non-crystalline HfO2 with 6.7 surface OH groups per square nanometer, reaction O-H* + HfCp(OMe)3 → O-Hf(OMe)3* + CpH (HfCp(OMe)3 = (cyclopentadienyl)trimethoxohafnium) at a full inhibitor layer of acetic acid (bound by AcOH + OH* → C2H3O2* + H2O; 6.7 per nm²), less one molecule per cell,, surface cell area 1.19 nm² by rev-vdW-DF2//r2SCAN+rVV10 (remark: not checked against measurements; a surface atom is drawn up, over an unknown barrier; an unconfirmed saddle; one patch of a glass that a learned potential made) → E_TS − E(separated reactants) 0.89 eV, activation barrier relative to the adsorbed state 1.53 eV, inhibitor-induced shift in transition-state energy (inhibited minus uninhibited surface, each at its best site) 2.17 eV